DFT (PBEsol) predicts that the band of the Si-O stretch of OH bonded to Ru and Si (one mode per cell) at the reacting site after the step O-H* + Ru(EtCp)(dmpd) → O-Ru(dmpd)* + EtCpH (dmpd = 2,4-dimethylpentadienyl) on α-cristobalite SiO2(101) with 4.9 single silanols per nm² (1.6 nm² cell) (remark: the product may have lower forms) has a mean length of the bonds involved in the stretch of 1.664 Å.